DFT (r2SCAN) run on LaGaOS₂ in Pbcm finished: mass per unit volume = 5.16 g/cm³, energy relative to competing phases = 13 meV/atom, atomisation energy per atom = 5.26 eV atom⁻¹
the study of doping limits (r2SCAN, against HSE06's band edges) run on Ag2InGaS4 in I-42m finished: n-type Fermi-level limit below EC = 0.09 eV